Computed values

formula & space group & method & magnetic moment per atom [μ_B/atom] \\
\hline
RhSiSb & No. 4 & r2SCAN+rVV10 & 0.00 \\
MnFe2Ir & Amm2 & r²SCAN & 2.50 \\